DFT results

Compound & Space group & Case & Method & Theoretical minimum direct band gap [eV] \\
\hline
rock-salt BaTe & Fm-3m & +3% biaxial strain in the (110) plane, other dimensions held & HSE06@PBE & 2.620 \\
NbVO5 & Pmn21 & - & WC & 2.058 \\
BaCaTe2 & R3m & - & RS-DDH & 2.957 \\
rhombohedral CaLi$_{2}$Na$_{2}$P$_{2}$ & R-3m, rhombohedral & -0.8% uniaxial strain along [1-100] & LDA & 1.411 \\